Calculated properties

- FePtNi6 (Cmcm), -0.75% biaxial strain in the (010) plane: PBEsol longest Fe bond length in the first coordination shell 2.504 Å, out-of-plane strain normal to (010) 0.610 %
- orthorhombic CoFeB (Amm2), ε_[100] = -1.5%, uniaxial: PBE longest Fe bond length in the first coordination shell 2.723 Å, mean strain normal to the load axis 0.496 %